r²SCAN gives amorphous Hf₀.₇₅Lu₀.₂₅O₁.₈₈ (remark: a learned potential made the glass) an ε(0) of 18.3.
r²SCAN gives amorphous Fe63Si20P17 (remark: a learned potential made the glass) a ρ of 6.536 g/cc, an average coordination number of 11.5, an average distance between bonded atoms of 2.532 angstrom and an E_form of -0.131 eV per atom.
r2SCAN+rVV10 predicts that amorphous Si₀.₆₉Al₀.₁₇Zr₀.₁₄O₁.₉₂ (remark: a learned potential made the glass) has a ρ of 2.687 g/cc, an E-modulus of 75.9 GPa, an average cation CN of 4.21, an average distance between bonded atoms of 1.720 angstrom and an E_form of -3.07 eV per atom.
r²SCAN predicts that amorphous Se₀.₅₉Sb₀.₄₁ (remark: a learned potential made the glass) has an ε(0) of 28.8.